Computed values

hexagonal La2O3 in P-3m1, Ge on La's site, charge 0, spin 1/2, about C3v symmetry, nucleus: La with 7 O at 2.34 to 2.78 Å, 6.65 Å from the atom with the most spin by hybrid DFT (HSE06) (remark: this charge is never the stable one) => net spin within the atom's Voronoi cell 0.000 electrons
amorphous mixed oxide of indium, gallium and zinc in the atomic proportions 4:1:1, random atom, undefected by r²SCAN ΔSCF (remark: not checked against measurements; a learned potential made the glass) => ΔEB(O 1s) averaged over the 3 sites with a first coordination shell of 2 In and 2 Zn, measured from the mean O value in the film without defects 0.09 eV, average O 1s chemical shift for oxygen bonded to 3 In (6 sites, relative to the mean oxygen binding energy in the defect-free film) -0.39 eV, ΔEB(O 1s) averaged over the 4 sites with a first coordination shell of 3 In and 1 Ga, measured from the mean O value in the film without defects 0.37 eV, ΔEB(O 1s) averaged over the 12 sites with a first coordination shell of 3 In and 1 Zn, measured from the mean O value in the film without defects -0.12 eV, average O 1s chemical shift for oxygen bonded to 4 In (8 sites, relative to the mean oxygen binding energy in the defect-free film) -0.10 eV, mean O 1s binding energy of the 3 sites bound to 1 In, 1 Ga and 1 Zn minus that of all O atoms in the defect-free film 0.39 eV
CF2C(O)O adsorbed on Rh(100) by r²SCAN+rVV10//rev-vdW-DF2 (remark: the same calculation in rev-vdW-DF2 missed its lab check) => E_f (vs. H2O(g), CH4(g), HF(g), H2(g)) 3.60 eV
Si(100)-p(2×2) (clean, buckled dimers), gain peak (mostly the antisymmetric C-H stretch of CH3 bonded to N) in the infrared difference spectrum (after less before, reacting groups only, field normal to the surface, 20 cm-1 line width) of the step SiMe3(NMe2) → SiMe3* + NMe2*, A_cell = 1.2 nm² by r²SCAN+rVV10 (remark: the product may have lower forms) => harmonic frequency 2998 1/cm
Co diffusion along the Σ13 (431)[-111] symmetric tilt grain boundary in fcc Cu by DFT (r2SCAN) (remark: this method missed its lab check) => Q = E_f + Em along [-111] (E_f = 0 if no defect must form) 1.44 eV, Q = E_f + Em along [2-57] (E_f = 0 if no defect must form) 1.44 eV
orthorhombic Hf0.5Zr0.5O2(100) on amorphous Al2O3, O atom (bonded to 3 Al at 1.77 to 1.85 Å; 2.7 Å from the defect's centre; 2.4 Å into the amorphous Al2O3 from the interface) at an O vacancy (charge -1; spin moment 1 μB; at the interface) in a stack by HSE06 ΔSCF (remark: atoms' shifts narrowly missed their lab check; one small model of the interface; the alloy is an ordered stand-in; the mean of any spin-split line) => O 1s binding energy shift with respect to the same atom without the defect -0.39 eV
Si diffusion along the coincidence interface of Mo(001) with TiN(001), domain-matched at 8:9 surface unit cells, 45° twist, TiN carrying strains of -0.7% and -0.7% by RPBE (remark: the same calculation in r2SCAN missed its lab check; an idealized interface) => Em of the substitutional Si–Mo vacancy pair along [010] 2.51 eV, Em of the substitutional Si–Mo vacancy pair along [-100] 2.51 eV, migration energy of the Si interstitial or interstitialcy along [010] 2.23 eV, migration energy of the Si interstitial or interstitialcy along [-100] 2.23 eV
amorphous Ga-Zn oxide (Ga:Zn = 1:1), Ga atom (bonded to 4 O; 3.80 Å from the defect) at an O vacancy with one H 3.9 Å away (charge -1; as H on metal; the missing O was bonded to 3 Ga; the metals nearest to the vacant site are Ga at 1.3 Å, Ga at 1.5 Å, Zn at 1.8 Å, Zn at 3.2 Å and Zn at 3.3 Å) by LAK on r²SCAN geometries (remark: such values missed their lab check; a learned potential made the glass; metals trap two of the electrons) => ⁷¹Ga quadrupolar coupling constant C_Q 18.4 MHz
rutile (TiO2), Co at the Ti position (Co_Ti), charge +2, spin 3/2, about Cs symmetry, nucleus: O with 3 Ti at 1.93 to 2.01 Å, 2.78 Å from the atom with the most spin by hybrid DFT (HSE06) (remark: a lower, rearranged state exists) => p contribution to the site's PAW-sphere spin magnetisation 0.036 electrons
tungsten oxide WO3 in P21/c, No. 14, Br at the O position (Br_O), at the 4e position coordinated by 2 W atoms, mean bond length 1.97 Å, optimal growth conditions for incorporation, with Br and O chemical potentials of -1.08 and -2.3 eV referenced to the pure elements by r²SCAN with HSE06 band edges (remark: an unsure finite-size correction; not checked against measurements) => defect formation energy ΔHD,q (q = +5, EF = EV) -5.50 eV
amorphous mixed oxide of indium, gallium and zinc in the atomic proportions 2:1:3, metal atom (of those within 4 Å) whose 1s level changes most at interstitial H (charge +1) by r²SCAN ΔSCF (remark: not checked against measurements; a learned potential made the glass; without the cell's charged background, about 0.2 eV higher per unit of positive charge; some sites include a lasting rearrangement of the glass) => average In 3d chemical shift for indium bonded to 5 O (6 sites, relative to the mean indium binding energy in the defect-free film) 0.28 eV, average In 3d chemical shift for indium bonded to 6 O (5 sites, relative to the mean indium binding energy in the defect-free film) 0.05 eV
Ge(100)-(2×1), with one OH and one H on each dimer, and every OH on the same side of the row, surface Ge atom (bonded to 3 Ge, and to O of the adsorbate; 1.6 Å below the adsorbate-free surface's top heavy atom) beside reacted hexafluoroacetylacetone (enol) (turned into C5H3F6O3 (with OH from the slab, on Ge)), coverage 0.78 per nm² by PBEsol ΔSCF on r²SCAN+rVV10 geometries (remark: its lab check passed, but had no case like this; a 3p hole stands in for the 3d one; other products may be lower) => Ge 3d5/2 core ionization energy (relative to the vacuum level of the surface with no adsorbate, calibrated using one experimental peak) 34.47 eV, XPS chemical shift of Ge 3d5/2 from the substrate component 0.60 eV
molybdenum silicide MoSi2 in I4/mmm, No. 139, vacancy-mediated migration of Co, Si-site species + V_Si pair, chemical-potential range cut off by elemental precipitation or spontaneous vacancies, stability against other compounds not imposed by optB86b-vdW on r²SCAN geometries (remark: the same calculation in r2SCAN missed its lab check; may not be converged with the cell's size; an upper bound; diffusion in real samples may be far faster) => activation energy for diffusion including vacancy formation in the molybdenum-rich limit 2.08 eV, activation energy for diffusion including vacancy formation in the silicon-rich limit 2.76 eV
Nb monomer on Au(111) by r²SCAN+rVV10 (remark: the adatom is metastable, as it's lower once it enters or rearranges the surface) => place-exchange energy with a surface atom -2.188 eV
HCOOH on O-precovered Ru(10-15) (8.9 O/nm²), lateral cell area: 1.35 nm² by optB88-vdW//rev-vdW-DF2 (remark: the same calculation in rev-vdW-DF2 missed its lab check on clean surfaces; an adsorbed state may be short-lived; the search may have missed a lower arrangement of the layer) => adsorption energy penalty vs. the clean surface (positive = weaker binding) 0.25 eV
amorphous mixed oxide of indium, gallium and zinc in the atomic proportions 3:2:1, O atom (bonded to 2 In and 1 Zn; 2.38 Å from the defect) at an O vacancy (charge +2; the missing O was bonded to 1 Ga and 3 Zn; nearest metals Zn at 2.4 Å, Zn at 2.5 Å, Zn at 2.6 Å, Ga at 2.7 Å and In at 3.1 Å) by DFT (r2SCAN) (remark: not checked against measurements; a learned potential made the glass; without the cell's charged background, about 0.2 eV higher per unit of positive charge; with the core hole its sign may differ) => initial-state contribution to the O 1s binding energy shift from the average over O atoms in the defect-free film -0.60 eV, initial-state O 1s core-level shift (CLS) from the same atom's binding energy in the pristine structure 0.20 eV
H-passivated Si0.5Ge0.5(100)-2×1 surface with one H atom per dimer atom, those unreacted Ge-H bonds that were held in place (2 per cell) around the step Si-H* + MoO2Cl2 → Si-MoO2Cl* + HCl, A_cell = 1.2 nm² by finite-field PBEsol (remark: not checked against measurements; one random arrangement of the alloy; each bond is taken as a local mode) => total integrated IR intensity of their stretching bands before the step (out-of-plane polarization) 53 km/mol
aminated (001) surface of monoclinic HfO2 with 3.8 bridging NH2 and 3.8 bridging OH groups per nm², C atom (in C7H5CoO2; bonded to O and Co) of reacted CoCp(CO)2 (turned into C7H7CoNO2 (with NH2 from the slab, on Hf)), coverage 0.95 × 10¹⁴ cm⁻² by PBEsol ΔSCF on r²SCAN+rVV10 geometries (remark: not checked against measurements; the surface is metastable, as it has a lower form; other products may be lower; less sure, as electrons probably drifted into a level that the hole pulls down) => core-level C 1s binding-energy shift (relative to C bonded to O and Co in gaseous CoCp(CO)2) -2.26 eV
4H-SiC in P63mc, No. 186, As at the Si position (As_Si), 4H, Si(k) site, q = +1 by r²SCAN + T-matrix (remark: not checked against measurements; the defect's scattering is probably a little low; a charged defect's resonance can depend on the cell's size) => minimum resonant phonon-scattering frequency, sharp or broad, from the phase shifts δ(ω) 7.2 THz
TiO2-terminated (001) face of tetragonal SrTiO3, bare to begin with, after each of 5.0 O per nm² is replaced by 2 F, A = 1.21 nm² per surface cell by RPBE//r²SCAN+rVV10 (remark: a rebuilt layer, which a real surface needn't reach; the slab may be too thin) => vacuum-level shift ΔE_vac from the unmodified surface, with the slab-interior potential as reference 0.67 eV
interstitial oxygen close to the interface of m-HfO2(001) with amorphous SiO2, z = 5.4 Å into a-SiO2 (z = 0 at interface 2), nearest bonded atoms 2 Si at q = 0 and 2 Si at q = -2 by DFT (r2SCAN) (remark: one site in one model; shallow levels aren't counted; the defect moves or rebonds away from this site) => stable charge state with the Fermi level at the VBM of monoclinic HfO2 0.00 e, charge state of lowest formation energy, Fermi level at the CBM of monoclinic HfO2 -2 e
amorphous In-Zn-O with In:Zn = 1:3, Zn atom (bonded to 5 O; 3.68 Å from the defect) at an O vacancy with one H 2.4 Å away (charge -1; as H on metal; the missing O was bonded to 1 In and 3 Zn; the metals nearest to the vacant site are In at 1.7 Å, Zn at 1.8 Å, Zn at 2.0 Å, Zn at 2.3 Å and In at 3.3 Å) by HSE06 on r²SCAN geometries (remark: such values missed their lab check; a learned potential made the glass; it may ionize in a larger cell; metals trap two of the electrons, and in HSE06 such forms are almost never as stable as charge +1) => zinc-67 quadrupolar coupling C_Q 11.7 MHz
tantalum silicide TaSi2 in P6222, No. 180, isolated [10-10] nanowire with a diameter of 0.45 nm, made, 9 atoms per unit cell, composition Ta3Si6 by RPBE on rescaled r²SCAN geometries (remark: partly reconstructed from the ideal cut) => N(EF) 0.548 states/(eV atom)
transition state of the gas-phase reaction Hf(N(CH3)2)3Cp + cyclo[NHSiH2NHSiH2] → Hf(NHSiH2NHSiH2(cyclo[CHCHCHCHCH]))(N(CH3)2)3, singlet path; second reactant: a molecular model of a silazane ring of two Si; surface modeled: silicon nitride by ωB97X-D3(BJ) (remark: another of the model's groups binds in the highest saddle, which may lie too low) => Hf···C separation in the bond undergoing cleavage 2.71 angstrom, Mayer bond order of the scissile hafnium–carbon bond 0.45, Si···N separation in the bond undergoing cleavage 1.86 angstrom, Mayer bond order of the scissile silicon–nitrogen bond 0.78, length of the forming Hf–N bond 2.25 angstrom, Mayer bond order (MBO) of the Hf–N bond being formed 0.53
Ta(110) (clean), band of the bend of CH bonded to two C and two Ta (mixed with the bend of CH bonded to two C and Ta; C-C stretch of CH bonded to two C and Ta; the 4th highest in wavenumber of 9 such; 2 modes per cell) at the reacting site after the step RuCp2 → Ru(C5H5)* + C5H5*, A_cell = 1.2 nm² by DFT-PBEsol (remark: such values missed their lab check in r2SCAN+rVV10; the product may have lower forms) => harmonic vibrational frequency (intensity-weighted average) 997 1/cm
V_N–O complex near the pseudomorphic Al0.25Ga0.75N/GaN(0001) interface, 1.0 Å into the Al0.25Ga0.75N from interface 1, the Ga face, (0001), of GaN against Al0.25Ga0.75N by DFT (r2SCAN) (remark: one site in one model; not checked against measurements) => energy of reaction for passivation, with the atomic chemical potential fixed by O2 molecules and EF at the centre of the GaN band gap (negative if energy is released) -5.36 eV, passivation reaction energy (negative if exothermic) from H2O, releasing H2 (Fermi level at mid-gap of GaN) -2.88 eV
short-circuited SrRuO3/PbTiO3/SrRuO3 (001) capacitor with a tetragonal P4mm film and RuO2-terminated electrodes, 17 cation planes thick, ending in PbO, cubic perovskite SrRuO3 strained to fit the film, abrupt single-domain model, with Ca in place of all the outermost cations at its top interface, polarized toward the top interface, at the interface that the polarization points toward by r²SCAN+rVV10 (remark: not checked against measurements) => O(film)–Ru(electrode) contacts per unit interface area 6.6 per nm², minimum O(film)–Ru(electrode) interatomic distance d_min 2.03 angstrom, average length of interfacial contacts between O atoms of the film and Ru atoms of the electrode 2.03 angstrom, Ca(film)–O(electrode) contacts per unit interface area 26.6 per nm², minimum Ca(film)–O(electrode) interatomic distance d_min 2.47 angstrom, average length of interfacial contacts between Ca atoms of the film and O atoms of the electrode 2.47 angstrom
the gas-phase protolysis InH2F + H2 → InH3 + HF by ωB97X-D3(BJ) => 298 K reaction entropy at 1 bar 7.1 J/(mol K), ΔZPVE from reactants to products 6.8 kJ mol⁻¹
amorphous Ga-Zn-O with Ga:Zn = 1:5, Ga atom (bonded to 4 O; 3.84 Å from the defect) at interstitial H (charge -1; as H on metal; nearest metals Zn at 1.7 Å, Zn at 2.0 Å, Zn at 2.4 Å, Zn at 2.5 Å and Zn at 2.9 Å) by DFT (r2SCAN) (remark: such values missed their lab check; a learned potential made the glass; usually not the lowest form at this charge) => ⁷¹Ga quadrupolar coupling constant C_Q -12.1 MHz, quadrupole asymmetry parameter η 0.89
Sn(NMe2)4 adsorbed on bare TiN(111), ending in Ti, coverage 1.08 per nm², reacted: split into SnC6H16N3 (on Ti), C2H6N (on Ti) and 2 × H (on Ti), 1 Sn-N and 2 C-H bonds opened by r²SCAN+rVV10 (remark: the slab's magnetism is unchecked; the slab's magnetism is probably much exaggerated) => QTAIM net charge on the adsorbate's original atoms -4.52 e, Φ(with adsorbate) − Φ(without adsorbate) -1.49 eV
wurtzite ZnO in P63mc, Ag on Zn's site next to interstitial Li, charge +1, Cs symmetry by RPBE at r²SCAN's lattice => average Li–O bond length over 2 bonds to the defect Li 1.850 angstrom
GaP in F-43m, interstitial Li at the Ga core of the 90° Shockley partial, Burgers vector 1/6⟨112⟩, line along ⟨110⟩, glide plane (111), core structure: glide set, with the double-period reconstruction, one defect per 15.4 Å of line by HSE06 on r²SCAN geometries (remark: the same calculation in r2SCAN missed its lab check in Si; includes the potential of a charged line, which depends on the cell) => defect–dislocation interaction energy at defect charge q = +1, with attraction counted as positive 0.68 eV